First-principles data

Q: What does PBEsol (partly with r²SCAN force constants) + T-matrix and Boltzmann transport give for a palladium atom occupying a gallium lattice site (Pd_{Ga}) in β-Ga₂O₃ [C2/m, no. 12] (octahedrally coordinated Ga site, q = +1, defect density 1e20 cm⁻³, without phonon-carrier scattering, orientation-averaged) (remark: the same calculation in r2SCAN missed its lab check on dopants that give free carriers)?
A: The lattice thermal conductivity at 300 K (with only the defect's mass change) is 16.5 W/(m K).

Q: What does r²SCAN + T-matrix and Boltzmann transport give for interstitial As in wurtzite GaN [P63mc] (charge +3, no free-carrier scattering, averaged over directions) (remark: this method missed its lab check on dopants that give free carriers; the defect's scattering is probably a little low; rough, as it's largely extrapolated to long waves)?
A: The lattice thermal conductivity at 300 K (1e21 defects/cm³) is 21.4 W/(m K).

Task: estimate the PBEsol (partly with r²SCAN force constants) + T-matrix and Boltzmann transport result for Ni on Al's site in wurtzite AlN [P63mc] (charge -2, 1 unpaired electron, no free-carrier scattering, 1e20 defects/cm³, averaged over directions) (remark: the same calculation in r2SCAN missed its lab check on dopants that give free carriers; leaves out scattering by the defect's spin or reorientation; sensitive to a small gap between the defect's levels).
Answer: lattice thermal conductivity at 300 K (with only the defect's mass change) 201 W/(m K)

Task: estimate the HSE06 (partly with r²SCAN force constants) + T-matrix and Boltzmann transport result for Cr on B's site in zinc-blende BP [F-43m] (charge -1, no free-carrier scattering, 1e20 defects/cm³) (remark: the same calculation in r2SCAN missed its lab check on dopants that give free carriers; from a small supercell, whose images affect the defect strongly).
Answer: lattice thermal conductivity at 300 K (with only the defect's mass change) 233 W/(m K) and lattice thermal conductivity at 300 K (with only the defect's force-constant change) 242 W/(m K)

Task: estimate the r²SCAN + T-matrix and Boltzmann transport result for an arsenic atom occupying a silicon lattice site (As_{Si}) in β-Si₃N₄ (orientationally averaged, -3 charge state, As displaced on relaxation into an interstitial–vacancy-like pair, without phonon–carrier scattering) (remark: this method missed its lab check on dopants that give free carriers; the defect's scattering is probably a little low; this method makes the pure crystal's conductivity far too high).
Answer: lattice thermal conductivity at 300 K (1e17 defects/cm³) 204 W/(m K), lattice thermal conductivity at 300 K (1e18 defects/cm³) 195 W/(m K), lattice thermal conductivity at 300 K (1e19 defects/cm³) 145 W/(m K) and lattice thermal conductivity at 300 K (1e20 defects/cm³) 62.6 W/(m K)

Q: What does HSE06 (partly with r²SCAN force constants) + T-matrix and Boltzmann transport give for a silicon atom occupying a zirconium lattice site (Si_{Zr}) in m-ZrO₂ (charge state 0, Si displaced off the lattice site, defect density 1×10^20 cm^-3, lattice axes ordered a < b < c) (remark: the same calculation in r2SCAN missed its lab check; the host's anharmonic force constants fit less well than usual)?
A: The lattice thermal conductivity at 300 K (along a) is 8.56 W/(m K), the lattice thermal conductivity at 300 K (along b) is 9.20 W/(m K) and the lattice thermal conductivity at 300 K (perpendicular to a and b) is 7.59 W/(m K).

Q: What does HSE06 (partly with r²SCAN force constants) + T-matrix and Boltzmann transport give for a tungsten atom occupying a carbon lattice site (W_{C}) in 4H-SiC (4H phase, 1×10²⁰ cm⁻³ of off-center W_C(h) in the +2 charge state, akin to a vacancy-interstitial complex, without electron-phonon scattering, orientationally averaged) (remark: the same calculation in r2SCAN missed its lab check on dopants that give free carriers; the defect's scattering is probably a little low; from a small supercell, whose images affect the defect strongly)?
A: The lattice thermal conductivity at 300 K (free paths limited by boundaries to 20 nm) is 20.0 W/(m K), the lattice thermal conductivity at 300 K (free paths limited by boundaries to 100 nm) is 33.6 W/(m K) and the lattice thermal conductivity at 300 K (free paths limited by boundaries to 1000 nm) is 44.7 W/(m K).

Q: What does r²SCAN + T-matrix and Boltzmann transport give for Cr on Hf's site in monoclinic HfO2 [P21/c] (charge -1, 3 unpaired electrons, no free-carrier scattering, averaged over directions) (remark: this method missed its lab check on dopants that give free carriers; the defect's scattering is probably a little low; leaves out scattering by the defect's spin or reorientation; the host's anharmonic force constants fit less well than usual)?
A: The lattice thermal conductivity at 300 K (1e17 defects/cm³) is 13.0 W/(m K), the lattice thermal conductivity at 300 K (1e18 defects/cm³) is 13.0 W/(m K), the lattice thermal conductivity at 300 K (1e19 defects/cm³) is 12.9 W/(m K), the lattice thermal conductivity at 300 K (1e20 defects/cm³) is 11.8 W/(m K) and the lattice thermal conductivity at 300 K (1e21 defects/cm³) is 7.88 W/(m K).